Simulation summary

Crystal	Space group	System	Functional	Remark	Result
vapor-phase C2H3F splitting into neutral CHF and CH2 fragments	-	parent molecule: fluoroethylene	r²SCAN-D4//ωB97X-D3(BJ)	not checked against measurements	bond dissociation energy at 0 K 6.77 eV
rhombohedral ZnInGaO4	R3m	interstitial Fe atom, ordered model, q = +3, spin moment 5 μB	HSE06 (partly with r²SCAN force constants) + T-matrix	not checked against measurements; the defect's scattering is probably a little low; a weak resonance can come from the cell's size; leaves out scattering by the defect's spin or reorientation; the real, disordered material conducts heat much less well	ν_res for phonon scattering 1.8 THz
non-crystalline Ga-Zn oxide of metal composition Ga:Zn = 2:1	-	O atom (bonded to 2 Ga and 1 Zn at 1.83 to 1.99 Å) (the higher in coupling of 2 such), non-defective cell, melt-quench realization 1	r²SCAN with semicore states	such values missed their lab check; a learned potential made the glass; the sign means little, as η is near 1	¹⁷O C_Q 4.53 MHz
interstitial O near the interface of amorphous HfO2 on amorphous In3GaZn2O8	-	5.9 Å into the amorphous HfO2 from interface 1, bonded to 2 Hf + 1 O at charge +2, bonded to 3 Hf at charge -2	r2SCAN	one site in one model; the same calculation in HSE06 missed its lab check	effective correlation energy U_eff at charge state 0 2.89 eV
product complex of the gas-phase protolysis Mo(CH2CHCH2)Cp(CO)2 + HCOOH → Mo(CH2CHCH2)(HCOO)(CO)2 + CpH	-	spin-zero state	ωB97M-V//ωB97X-D3(BJ)	not checked against measurements	enthalpy change from the free reactants at 298 K 50.8 kJ mol⁻¹
zinc-blende GeSi	F-43m	vanadium atom occupying a Ge lattice site, ordered configuration, -1 charge state, 2 unpaired spins, carrier scattering excluded	HSE06 (partly with r²SCAN force constants) + T-matrix and Boltzmann transport	the same calculation in r2SCAN missed its lab check on dopants that give free carriers; leaves out scattering by the defect's spin or reorientation; from a small supercell, whose images affect the defect strongly; the real, disordered material conducts heat much less well	lattice thermal conductivity (LTC) with 1 × 10^17 defects/cm^3 at room temperature 132 W/m·K; phonon thermal conductivity at room temperature and a defect density of 1 × 10¹⁸ cm⁻³ 129 W/m·K; phonon thermal conductivity at room temperature and a defect density of 1 × 10¹⁹ cm⁻³ 107 W/m·K; lattice contribution to the thermal conductivity at room temperature with 1 × 10²⁰ defects per cm³ 55.1 W/m·K; κ_lat(300 K) at a defect concentration of 1×10²¹ cm⁻³ 19.7 W/m·K
wurtzite AlN with Y on 41.7% of the cation sites	-	stress-free, one quasi-random Al28Y20N48 cell, single domain	r²SCAN+rVV10	this method missed its lab check	piezoelectric charge coefficient (d33) 25.9 pm/V; piezoelectric charge coefficient (d31) -11.2 pm/V; piezoelectric charge coefficient (d15) -5.9 pm/V; effective d33,f of a film clamped by its substrate, along c 11.87 pm/V
α-AlF3(01-12) + 1 AlF3	-	reaction Al* + 3 F* + Hacac(g) → AlF2(acac)(g) + HF(g) at the added Al atom (originally bonded to 5 F), 1.92 nm² surface cell	HSE06-D3(BJ)//r²SCAN+rVV10	r2SCAN+rVV10 missed its lab check on which materials etch	overall reaction energy, normalised to the number of atoms removed 2.00 eV
HF/anatase-TiO2(101) (coverage 1.7 nm⁻², clean starting surface)	-	1.16 nm² surface cell	rev-vdW-DF2//r²SCAN+rVV10	-	change in vacuum level on surface modification, aligned to the potential in the slab interior 0.06 eV
amorphous Al2O3 with 7.2 OH/nm²	-	reaction GaMe3 → GaMe2* + Me* (GaMe3 = trimethylgallium), 1.11 nm² supercell	r²SCAN+rVV10	one patch of a glass that a learned potential made; other bonds change too; the slab has a lower form	length of the Ga-O bond created by the reaction, measured in the product 1.96 Å; length of the C-Al bond created by the reaction, measured in the product 2.00 Å
reaction Ru(cyclo[CH2CHCHCHCHCH])* → Ru* + cyclo[CH2CHCHCHCHCH]* on Ru(0001) precovered with 9.8 O per nm²	-	surface cell area 1.02 nm²	r²SCAN+rVV10//rev-vdW-DF2	this method puts whole depositions too far uphill; the layer rearranges into a higher form than its reference, and a lower one may exist; an adsorbed state may be short-lived	reaction energy at infinite separation of the adsorbed species 0.72 eV
cyclo[CH2CH2CH2CH2CH2] adsorbed on N-terminated ε-TaN(10-11)	-	-	rev-vdW-DF2	-	d_min(C–Ta), adsorbate C to surface Ta 2.70 Å; d_min(H–Ta), adsorbate H to surface Ta 2.15 Å; largest C-C bond length inside the adsorbate 1.55 Å
clean Si(001)-(2×1) with one subsurface P atom just below the reaction site	-	reaction PH3(g) → PH2* + H* (dissociative adsorption) at the two atoms of one dimer (bare Si and bare Si), 2.36 nm² surface cell	transition-state theory on rev-vdW-DF2//r²SCAN+rVV10	r2SCAN+rVV10 missed its lab check on barriers; the adsorbed state is at another site	log10 of the surface reaction rate constant in s⁻¹, starting from the adsorbed state, at 400 °C 7.4; log10 of the surface reaction rate constant in s⁻¹, starting from the adsorbed state, at 600 °C 8.4; log10 of the surface reaction rate constant in s⁻¹, starting from the adsorbed state, at 800 °C 9.1; log10 of the surface reaction rate constant in s⁻¹, starting from the adsorbed state, at 1000 °C 9.6
amorphous HfO2 sandwiched between TiN(001) electrodes with 5.2 additional O atoms/nm²	-	Hf atom (bonded to 6 O at 2.03 to 2.38 Å and 1 Cl at 2.64 Å; bonded to the added Cl; 3.5 Å into the amorphous HfO2 from the electrode's outer plane) at interstitial Cl (2.3 Å into the amorphous HfO2 from the electrode's outer plane) in a stack	LAK ΔSCF on r²SCAN geometries	atoms' shifts narrowly missed their lab check; one small model of the interface; the stack has a lower, rebuilt form; includes a wider rearrangement of the stack; the oxide's binding energies are probably too high	EB^F(Hf 4f, solid) − EB^V(Hf 4f, HfF4 gas) -8.38 eV
OH on Ni(111)	-	surface cell area 0.85 nm²	rev-vdW-DF2	-	surface work function at 1.2 adsorbates/nm² 4.78 eV; mean Bader partial charge summed over each adsorbate, at 1.2 adsorbates per square nanometer -0.53 e; surface work function at 4.7 adsorbates/nm² 3.29 eV; mean Bader partial charge summed over each adsorbate, at 4.7 adsorbates per square nanometer -0.56 e; surface work function at 7.1 adsorbates/nm² 4.35 eV; mean Bader partial charge summed over each adsorbate, at 7.1 adsorbates per square nanometer -0.52 e
H elimination from adsorbed cyclo[CH2CH2CH2CH2CH2CH] to adsorbed cyclo[CH2CH2CH2CH2CHCH] plus adsorbed H on the Al-terminated Al3Ti(110) surface	-	-	RPBE//rev-vdW-DF2	-	Ea from the adsorbed reactant 1.36 eV